First-principles data

Crystal & Theory & Valence offset (film less substrate) [eV] & Conduction offset (film less substrate) [eV] \\
\hline
Cmc21 Ca3Ti2O7(100) on Fm-3m BaO(100) & r²SCAN+rVV10 with HSE06 band edges & -0.619 & 0.187 \\
CaS(100)/ScF$_3$(100) stack & r²SCAN+rVV10 with HSE06 band edges & 4.51 & -0.886 \\
InSe(0001) [P6$_3$/mmc]/RbLaO$_2$(10$\bar{1}$1) stack & r²SCAN+rVV10 with HSE06 band edges & -0.380 & -4.00 \\
cubic CdSe(100)/PbSe(100) stack, fit 2 & r²SCAN+rVV10 with HSE06 band edges & -0.944 & 0.136 \\
R-3m Ba3As2O8(01-12) on Fd-3m Ge(110) & r²SCAN+rVV10 with HSE06 band edges & -4.25 & 1.35 \\
Rb$_2$O(111)/GaAs(111)B stack & r²SCAN+rVV10 with HSE06 band edges & -0.776 & 0.665 \\
F-43m InSb(110) on Cmce P(010) & r²SCAN+rVV10 with HSE06 band edges & -0.125 & -0.429 \\
Fm-3m PbSe(110) on I-42d CuInS2(110) & r²SCAN+rVV10 with HSE06 band edges & 0.168 & -0.709 \\
HfS$_2$(0001)/ilmenite-type CaSnO$_3$(0001) stack & r²SCAN+rVV10 with HSE06 band edges & -0.522 & -3.48 \\
BaMoO$_4$(101)/Sb$_2$Te$_3$(0001) stack & r²SCAN+rVV10 with HSE06 band edges & -2.50 & 2.81 \\
Pnma GeS(100) on Fm-3m NaCl(110) & r²SCAN+rVV10 with HSE06 band edges & 2.66 & -2.33 \\
R-3c Ga2O3(10-11) on R-3m BaGeF6(01-12) & r²SCAN+rVV10 with HSE06 band edges & 2.19 & -1.73 \\